Calculated properties

Formula & Symmetry & Theory & Result & measured \\
\hline
Zr$_8$Pb$_5$C$_6$ & P$\bar{6}$m2 & r2SCAN & density 8.70 g/cc; formation energy ΔE$_{cp}$ relative to the most competing phases 16 meV per atom; atomization energy per atom 6.29 eV atom⁻¹; electronic DOS g(E$_F$) 0.28 per eV per atom & - \\
Sc$_2$ZrTl$_2$B$_4$ & P$\bar{3}$m1 & r2SCAN & density 7.94 g/cc; formation energy ΔE$_{cp}$ relative to the most competing phases 77 meV per atom; atomization energy per atom 5.40 eV atom⁻¹; electronic DOS g(E$_F$) 0.44 per eV per atom & - \\
BaLa$_2$O$_4$ & Fd$\bar{3}$m & r2SCAN & density 5.51 g/cc; formation energy ΔE$_{cp}$ relative to the most competing phases 22 meV per atom; atomization energy per atom 6.44 eV atom⁻¹ & - \\
La4IrIn6Ga6 & Im-3m & r2SCAN & density 7.80 g/cc; formation energy ΔE$_{cp}$ relative to the most competing phases 83 meV per atom; atomization energy per atom 3.79 eV atom⁻¹; electronic DOS g(E$_F$) 0.36 per eV per atom & - \\
Ni3Pt7Si & Cmcm & r2SCAN & density 16.39 g/cc; formation energy ΔE$_{cp}$ relative to the most competing phases 133 meV per atom; atomization energy per atom 5.48 eV atom⁻¹; electronic DOS g(E$_F$) 0.70 per eV per atom & - \\
Ca4Ni4MnO3(PO4)(P2O7)3 & P1 & r2SCAN+U & density 3.69 g/cc & - \\
CuIrO4 & Cmmm & r2SCAN & density 8.65 g/cc; formation energy ΔE$_{cp}$ relative to the most competing phases 20 meV per atom; atomization energy per atom 4.47 eV atom⁻¹; electronic DOS g(E$_F$) 0.30 per eV per atom & - \\
Y$_2$CoIn & P4/mmm & r2SCAN & density 6.29 g/cc; atomization energy per atom 4.24 eV atom⁻¹; electronic DOS g(E$_F$) 0.451 per eV per atom & - \\
WOsIr$_2$ & P2/m & PBEsol & density 21.96 g/cc; formation energy ΔE$_{cp}$ relative to the most competing phases 176 meV per atom; electronic DOS g(E$_F$) 0.71 per eV per atom & - \\
Mn$_3$Ru$_5$OsSn$_3$ & P3m1 & r2SCAN & density 11.25 g/cc; atomization energy per atom 5.08 eV atom⁻¹; electronic DOS g(E$_F$) 0.591 per eV per atom & - \\
NbAu$_2$ & I4/mmm & r2SCAN & density 15.43 g/cc; formation energy ΔE$_{cp}$ relative to the most competing phases 22 meV per atom; atomization energy per atom 4.57 eV atom⁻¹; electronic DOS g(E$_F$) 0.61 per eV per atom & - \\
KTmZrSe$_4$ & P$\bar{1}$ & r2SCAN+rVV10 & density 4.84 g/cc; formation energy ΔE$_{cp}$ relative to the most competing phases 5 meV per atom & - \\
Zr$_5$CuZn$_3$ & I4mm & r2SCAN & density 7.05 g/cc; formation energy ΔE$_{cp}$ relative to the most competing phases 19 meV per atom; atomization energy per atom 4.32 eV atom⁻¹; electronic DOS g(E$_F$) 0.47 per eV per atom & - \\
CuMnS$_2$ & Pna2$_1$ & r2SCAN & density 3.99 g/cc; formation energy ΔE$_{cp}$ relative to the most competing phases 25 meV per atom; atomization energy per atom 3.94 eV atom⁻¹; electronic DOS g(E$_F$) 0.40 per eV per atom & - \\
Ca2Y2HfSi3O13 & P-1 & r2SCAN+rVV10 & density 4.90 g/cc; formation energy ΔE$_{cp}$ relative to the most competing phases 23 meV per atom; atomization energy per atom 6.93 eV atom⁻¹ & - \\
BaLaGaTaN$_3$ & Cmcm & r2SCAN & density 7.24 g/cc; atomization energy per atom 5.78 eV atom⁻¹; electronic DOS g(E$_F$) 0.099 per eV per atom & - \\
RbThSnP$_3$ & Cmcm & r2SCAN+rVV10 & density 4.88 g/cc; formation energy ΔE$_{cp}$ relative to the most competing phases 144 meV per atom; atomization energy per atom 4.29 eV atom⁻¹ & - \\
TaW2Si & P4/nmm & r2SCAN & density 15.39 g/cc; formation energy ΔE$_{cp}$ relative to the most competing phases 183 meV per atom; atomization energy per atom 7.29 eV atom⁻¹; electronic DOS g(E$_F$) 0.36 per eV per atom & - \\
Bi$_6$CuZr$_6$S$_{19}$Cl$_5$ & Pmn2$_1$ & r2SCAN+rVV10 & density 4.92 g/cc; formation energy ΔE$_{cp}$ relative to the most competing phases 44 meV per atom; atomization energy per atom 4.46 eV atom⁻¹ & - \\
TiWFe$_2$Os$_2$Al$_2$ & I$\bar{4}$2d & r2SCAN & density 12.13 g/cc; formation energy ΔE$_{cp}$ relative to the most competing phases 51 meV per atom; atomization energy per atom 6.07 eV atom⁻¹ & - \\
NaCl-type PrN & - & r2SCAN & density 7.25 g/cc & density 7.49 g/cm³ (cubic, theoretical (fully dense) density) \\
Ga$_2$Si$_5$O$_{13}$ & C2/c & r2SCAN+rVV10 & density 4.96 g/cc; formation energy ΔE$_{cp}$ relative to the most competing phases 140 meV per atom; atomization energy per atom 6.05 eV atom⁻¹ & - \\
ZrVSi & P4/nmm & PBEsol & density 5.92 g/cc; formation energy ΔE$_{cp}$ relative to the most competing phases -46 meV per atom; electronic DOS g(E$_F$) 0.49 per eV per atom & - \\
HfVTe & P4/nmm & r2SCAN+rVV10 & density 8.91 g/cc; formation energy ΔE$_{cp}$ relative to the most competing phases 97 meV per atom; atomization energy per atom 5.15 eV atom⁻¹; electronic DOS g(E$_F$) 0.31 per eV per atom & - \\